First-principles data

Formula, Space group, Theory, Result
monoclinic V₈MoCr₂ (5 0 1̄) surface, C2/m, DFT-r2SCAN, γ_surf 2.6 J/m2
monoclinic Hg₂Mo₂O₇, P2/c, r2SCAN+U, enthalpy of formation -1.5 eV per atom
Ni5Pt2, P4/mmm, DFT-r2SCAN, enthalpy of formation -0.1 eV per atom
Hf2NiGa3, Cm, DFT-r2SCAN, volume 16 Å³ per atom
cubic K₆SrBr₈, Fm3̄m, DFT-r2SCAN, D_calc 2.76 g/cm3; formation energy with respect to competing phases 5 meV per atom; cohesion energy 3.24 eV per atom
rocksalt yttrium monophosphide, Fm3̄m, the relaxation of a second structure type (r2SCAN+rVV10), DFT energy gap shift ΔEg on adopting the sphalerite (B3) structure 1.88 eV; volume difference of the zinc-blende polymorph relative to the original structure 35.6 %
Na2PtSe2, Cmc21, HSE06+D3, magnetic moment per atom 0.0 μ_B/atom
orthorhombic La₂Ir₅B₄ (0 1 0) surface, Fmmm, DFT-r2SCAN, work function Φ 3.0 eV
orthorhombic Cd₂ZnS₃, Cmc2₁, DFT-r2SCAN, bulk elastic modulus 66 GPa
hexagonal Rb₃Te₂S, P6̄2m, AFQMC on cohesion (with the RPA's size correction), AFQMC cohesive energy 2.70 eV per atom; relative correlation contribution to the cohesive energy 41 %
tetragonal Ba₃Ni₂O₆, I4/mmm, "r2SCAN+DMFT at 600 K, paramagnetic", "largest instantaneous local magnetic moment along one axis from DMFT 1.43 μ_B; largest long-lived local moment along one axis in paramagnetic DMFT 0.88 μ_B; Eg (DMFT, paramagnetic) 0.0 eV"
monoclinic YCuSn₂, P2₁/m, DFT-r2SCAN, D_calc 7.07 g/cm3; formation energy with respect to competing phases 92 meV per atom; cohesion energy 4.05 eV per atom; electronic DOS g(EF) 0.17 per eV per atom
Ni3N, Pm-3m, DFT-r2SCAN, volume 12 Å³ per atom
Co5Si3, P63/mcm, DFT-r2SCAN, magnetic moment per atom 0.6 μ_B/atom
pyrochlore lanthanum dititanate, Fd3̄m, DFT-r2SCAN, magnetic moment per atom 0.0 μ_B/atom
Ti2MoC2, C2/m, DFT-r2SCAN, magnetic moment per atom 0.0 μ_B/atom